First-principles data

tetragonal NaLaZr2O6 [I-42m]; mBJ; directionally averaged hole effective mass (harmonic mean): 1.624 mₑ